r2SCAN predicts that an In atom (bonded to 6 O at 2.04 to 2.35 Å) in amorphous indium-zinc oxide (2:1 In:Zn) (defect-free, quenched sample 6) (remark: such values missed their lab check, which had only other elements; a learned potential made the glass) has a quadrupole coupling C_Q of ¹¹⁵In of -328 MHz and a field-gradient asymmetry η of 0.16. HSE06 on r²SCAN geometries gives an In atom (bonded to 6 O at 2.10 to 2.27 Å) in amorphous phase of In-Ga-Zn-O with 2:1:2 cation stoichiometry (defect-free, quenched sample 5) (remark: such values missed their lab check, which had only other elements; a learned potential made the glass) a quadrupole coupling C_Q of ¹¹⁵In of 186 MHz. HSE06 on r²SCAN geometries gives an In atom (bonded to 6 O; 3.79 Å from the defect) at interstitial H (charge -1; as H on metal; nearest metals Zn at 1.7 Å, In at 1.8 Å, In at 2.8 Å, In at 2.8 Å and Ga at 3.4 Å) in amorphous phase of In-Ga-Zn-O with 3:1:2 cation stoichiometry (remark: such values missed their lab check, which had only other elements; a learned potential made the glass; usually not the lowest form at this charge) a quadrupole coupling C_Q of ¹¹⁵In of 221 MHz. HSE06 on r²SCAN geometries predicts that an In atom (bonded to 5 O at 2.08 to 2.22 Å) in amorphous In-Zn oxide (In:Zn = 5:1) (defect-free, quenched sample 4) (remark: such values missed their lab check, which had only other elements; a learned potential made the glass) has a quadrupole coupling C_Q of ¹¹⁵In of 241 MHz. HSE06 on r²SCAN geometries predicts that an In atom (bonded to 5 O; to 6 O without the defect; 2.30 Å from the defect) at an O vacancy (charge +2; the missing O was bonded to 3 In and 1 Ga; nearest metals In at 2.3 Å, In at 2.3 Å, Ga at 2.5 Å, In at 2.9 Å and Ga at 3.6 Å) in amorphous indium-gallium oxide (1:2 In:Ga) (remark: such values missed their lab check, which had only other elements; a learned potential made the glass; includes a lasting rearrangement of the glass) has a quadrupole coupling C_Q of ¹¹⁵In of 405 MHz. r2SCAN gives an In atom (bonded to 6 O; 3.61 Å from the defect) at an O vacancy (charge 0; the missing O was bonded to 3 In and 2 Zn; nearest metals In at 1.5 Å, In at 2.3 Å, In at 2.4 Å, Zn at 2.4 Å and Zn at 2.5 Å) in amorphous phase of In-Ga-Zn-O with 4:1:1 cation stoichiometry (remark: such values missed their lab check, which had only other elements; a learned potential made the glass) a quadrupole coupling C_Q of ¹¹⁵In of 119 MHz and a field-gradient asymmetry η of 0.62. HSE06 on r²SCAN geometries predicts that an In atom (bonded to 5 O; 3.27 Å from the defect) at interstitial H (charge -1; as H on metal; nearest metals Ga at 1.7 Å, Ga at 2.0 Å, In at 3.1 Å, In at 3.1 Å and In at 3.3 Å) in amorphous In-Ga oxide (In:Ga = 1:1) (remark: such values missed their lab check, which had only other elements; a learned potential made the glass; usually not the lowest form at this charge) has a quadrupole coupling C_Q of ¹¹⁵In of 137 MHz. r2SCAN gives an In atom (bonded to 5 O; 3.78 Å from the defect) at an O vacancy (charge 0; the missing O was bonded to 1 In and 2 Ga; nearest metals Ga at 1.5 Å, Ga at 1.7 Å, In at 2.7 Å, Ga at 3.3 Å and Zn at 3.6 Å) in amorphous phase of In-Ga-Zn-O with 3:2:1 cation stoichiometry (remark: such values missed their lab check, which had only other elements; a learned potential made the glass; the sign means little, as η is near 1) a quadrupole coupling C_Q of ¹¹⁵In of -196 MHz and a field-gradient asymmetry η of 0.94. r2SCAN predicts that an In atom (bonded to 6 O; 3.37 Å from the defect) at an O vacancy holding one H (charge +1; as H on metal; the missing O was bonded to 4 In; nearest metals In at 2.1 Å, In at 2.1 Å, In at 2.5 Å, In at 2.9 Å and Zn at 3.7 Å) in amorphous phase of In-Ga-Zn-O with 10:1:1 cation stoichiometry (remark: such values missed their lab check, which had only other elements; a learned potential made the glass) has a quadrupole coupling C_Q of ¹¹⁵In of -204 MHz and a field-gradient asymmetry η of 0.72. HSE06 on r²SCAN geometries gives an In atom (bonded to 6 O at 2.09 to 2.30 Å) in amorphous phase of In-Ga-Zn-O with 2:3:1 cation stoichiometry (defect-free, quenched sample 6) (remark: such values missed their lab check, which had only other elements; a learned potential made the glass) a quadrupole coupling C_Q of ¹¹⁵In of 125 MHz. r2SCAN gives an In atom (bonded to 6 O at 2.09 to 2.40 Å) in amorphous phase of In-Ga-Zn-O with 5:1:6 cation stoichiometry (defect-free, quenched sample 6) (remark: such values missed their lab check, which had only other elements; a learned potential made the glass) a quadrupole coupling C_Q of ¹¹⁵In of -158 MHz and a field-gradient asymmetry η of 0.89. LAK on r²SCAN geometries predicts that an In atom (bonded to 6 O; 2.68 Å from the defect) at interstitial H (charge +1; as a hydroxyl; nearest metals In at 2.7 Å, In at 2.7 Å, In at 2.7 Å, In at 3.2 Å and In at 3.8 Å) in amorphous form of In2O3 (remark: such values missed their lab check, which had only other elements; a learned potential made the glass; the structure isn't a minimum in HSE06) has a quadrupole coupling C_Q of ¹¹⁵In of 240 MHz. HSE06 on r²SCAN geometries predicts that an In atom (bonded to 6 O at 2.10 to 2.51 Å) in amorphous indium-zinc oxide (1:3 In:Zn) (defect-free, quenched sample 6) (remark: such values missed their lab check, which had only other elements; a learned potential made the glass) has a quadrupole coupling C_Q of ¹¹⁵In of 245 MHz. LAK on r²SCAN geometries predicts that an In atom (bonded to 5 O; 3.97 Å from the defect) at an O vacancy holding two H (charge 0; as two H on metals; the missing O was bonded to 1 In, 1 Ga and 2 Zn; nearest metals Ga at 1.6 Å, Zn at 1.9 Å, In at 2.5 Å, Zn at 2.7 Å and Zn at 3.4 Å) in amorphous phase of In-Ga-Zn-O with 4:2:3 cation stoichiometry (remark: such values missed their lab check, which had only other elements; a learned potential made the glass) has a quadrupole coupling C_Q of ¹¹⁵In of -198 MHz. r2SCAN gives an In atom (bonded to 6 O at 2.13 to 2.60 Å) in amorphous indium-gallium oxide (1:5 In:Ga) (defect-free, quenched sample 6) (remark: such values missed their lab check, which had only other elements; a learned potential made the glass) a quadrupole coupling C_Q of ¹¹⁵In of -179 MHz and a field-gradient asymmetry η of 0.86. LAK on r²SCAN geometries gives an In atom (bonded to 5 O; to 6 O without the defect; 2.13 Å from the defect) at an O vacancy (charge +2; the missing O was bonded to 3 In; nearest metals In at 2.1 Å, In at 2.2 Å, In at 2.4 Å, Ga at 3.2 Å and In at 3.3 Å) in amorphous InGaZnO4 (remark: such values missed their lab check, which had only other elements; a learned potential made the glass) a quadrupole coupling C_Q of ¹¹⁵In of -170 MHz. r2SCAN predicts that an In atom (bonded to 5 O at 2.06 to 2.21 Å) in amorphous phase of In-Ga-Zn-O with 2:1:3 cation stoichiometry (defect-free, quenched sample 7) (remark: such values missed their lab check, which had only other elements; a learned potential made the glass; the sign means little, as η is near 1) has a quadrupole coupling C_Q of ¹¹⁵In of -201 MHz and a field-gradient asymmetry η of 0.98. HSE06 on r²SCAN geometries gives an In atom (bonded to 6 O at 2.14 to 2.23 Å) in amorphous indium-gallium oxide (3:1 In:Ga) (defect-free, quenched sample 5) (remark: such values missed their lab check, which had only other elements; a learned potential made the glass; the sign means little, as η is near 1) a quadrupole coupling C_Q of ¹¹⁵In of -48 MHz. HSE06 on r²SCAN geometries predicts that an In atom (bonded to 6 O at 2.12 to 2.34 Å) in amorphous In-Zn oxide (In:Zn = 1:2) (defect-free, quenched sample 6) (remark: such values missed their lab check, which had only other elements; a learned potential made the glass; the sign means little, as η is near 1) has a quadrupole coupling C_Q of ¹¹⁵In of -110 MHz. HSE06 on r²SCAN geometries predicts that an In atom (neighbours O at 2.10, 2.11, 2.20 and 2.21 Å; H at 1.82 Å; nearest metal In at 3.24 Å; 1.82 Å from the defect) at an O vacancy with one H 3.9 Å away (charge +1; as H on metal; the missing O was bonded to 1 In and 3 Zn; the metals nearest to the vacant site are Zn at 2.0 Å, Zn at 2.1 Å, Zn at 2.4 Å, In at 2.5 Å and In at 3.0 Å) in amorphous In-Ga-Zn oxide (In:Ga:Zn = 3:1:1) (remark: such values missed their lab check, which had only other elements; a learned potential made the glass) has a quadrupole coupling C_Q of ¹¹⁵In of -124 MHz and a field-gradient asymmetry η of 0.67. HSE06 on r²SCAN geometries gives an In atom (bonded to 5 O at 2.04 to 2.21 Å) in amorphous indium-gallium oxide (2:1 In:Ga) (defect-free, quenched sample 6) (remark: such values missed their lab check, which had only other elements; a learned potential made the glass) a quadrupole coupling C_Q of ¹¹⁵In of 246 MHz. r2SCAN gives an In atom (bonded to 5 O; 3.73 Å from the defect) at an O vacancy with one H 4.0 Å away (charge -1; as H on metal; the missing O was bonded to 2 Ga and 2 Zn; the metals nearest to the vacant site are Ga at 1.3 Å, Zn at 1.8 Å, Zn at 2.0 Å, Zn at 3.1 Å and Ga at 3.6 Å) in amorphous phase of In-Ga-Zn-O with 1:3:6 cation stoichiometry (remark: such values missed their lab check, which had only other elements; a learned potential made the glass; metals trap two of the electrons, and in HSE06 such forms are almost never as stable as charge +1; includes a lasting rearrangement of the glass) a quadrupole coupling C_Q of ¹¹⁵In of 250 MHz and a field-gradient asymmetry η of 0.88. LAK on r²SCAN geometries gives an In atom (bonded to 5 O; 2.94 Å from the defect) at an O vacancy (charge +2; the missing O was bonded to 2 In and 2 Zn; nearest metals Zn at 2.3 Å, Zn at 2.4 Å, In at 2.4 Å, In at 2.7 Å and Zn at 2.9 Å) in amorphous indium-zinc oxide (1:5 In:Zn) (remark: such values missed their lab check, which had only other elements; a learned potential made the glass) a quadrupole coupling C_Q of ¹¹⁵In of 287 MHz. r2SCAN predicts that an In atom (bonded to 5 O at 2.06 to 2.19 Å) in amorphous phase of In-Ga-Zn-O with 1:2:1 cation stoichiometry (defect-free, quenched sample 8) (remark: such values missed their lab check, which had only other elements; a learned potential made the glass) has a quadrupole coupling C_Q of ¹¹⁵In of 78 MHz and a field-gradient asymmetry η of 0.87. r2SCAN predicts that an In atom (bonded to 6 O; 2.92 Å from the defect) at an O vacancy with one H 2.6 Å away (charge -1; as H on metal; the missing O was bonded to 1 In and 2 Ga; the metals nearest to the vacant site are Ga at 1.4 Å, In at 1.9 Å, Ga at 2.1 Å, Zn at 3.1 Å and Ga at 3.4 Å) in amorphous phase of In-Ga-Zn-O with 1:4:1 cation stoichiometry (remark: such values missed their lab check, which had only other elements; a learned potential made the glass; metals trap two of the electrons, and in HSE06 such forms are almost never as stable as charge +1) has a quadrupole coupling C_Q of ¹¹⁵In of 234 MHz and a field-gradient asymmetry η of 0.85. HSE06 on r²SCAN geometries gives an In atom (bonded to 5 O; to 6 O without the defect; 3.70 Å from the defect) at an O vacancy holding two H (charge +2; as one H on metal and a hydroxyl; the missing O was bonded to 1 In, 2 Ga and 1 Zn; nearest metals Ga at 1.7 Å, Zn at 2.0 Å, In at 2.2 Å, Ga at 2.9 Å and In at 3.8 Å) in amorphous phase of In-Ga-Zn-O with 2:1:1 cation stoichiometry (remark: such values missed their lab check, which had only other elements; a learned potential made the glass) a quadrupole coupling C_Q of ¹¹⁵In of 256 MHz. HSE06 on r²SCAN geometries predicts that an In atom (bonded to 6 O at 2.09 to 2.47 Å) in amorphous In-Ga-Zn oxide (In:Ga:Zn = 1:3:2) (defect-free, quenched sample 6) (remark: such values missed their lab check, which had only other elements; a learned potential made the glass) has a quadrupole coupling C_Q of ¹¹⁵In of 266 MHz. HSE06 on r²SCAN geometries gives an In atom (bonded to 5 O; to 6 O without the defect; 2.05 Å from the defect) at an O vacancy (charge 0; the missing O was bonded to 2 In and 2 Zn; nearest metals In at 1.7 Å, In at 2.0 Å, Zn at 2.1 Å, Zn at 2.5 Å and In at 3.6 Å) in amorphous indium-zinc oxide (1:1 In:Zn) (remark: such values missed their lab check, which had only other elements; a learned potential made the glass) a quadrupole coupling C_Q of ¹¹⁵In of 164 MHz. HSE06 on r²SCAN geometries predicts that an In atom (bonded to 6 O; to 5 O without the defect; 3.91 Å from the defect) at an O vacancy holding one H (charge +1; as H on metal; the missing O was bonded to 2 In and 2 Zn; nearest metals In at 1.9 Å, Zn at 2.0 Å, Zn at 2.4 Å, In at 2.6 Å and Ga at 3.5 Å) in amorphous In-Ga-Zn oxide (In:Ga:Zn = 5:1:3) (remark: such values missed their lab check, which had only other elements; a learned potential made the glass) has a quadrupole coupling C_Q of ¹¹⁵In of 415 MHz.